A surface O atom (bonded to H and Si, and to Hf of the adsorbate; level with the adsorbate-free surface's top heavy atom) beside the adsorbed product of the step O-H* + Hf(NEt2)4 → O-Hf(NEt2)3* + HNEt2 on α-cristobalite SiO2(101) surface with 4.9 single silanol groups per nm² (coverage 0.61 per nm²) was studied in HSE06 ΔSCF on r²SCAN+rVV10 geometries (remark: its lab check passed, but had no case like this; the product may have lower forms), where its core-level O 1s binding energy (from the vacuum level of the adsorbate-free surface, calibrated to one measured line) equals 538.75 eV and its core-level O 1s binding-energy shift (relative to the substrate's own line) equals 0.80 eV.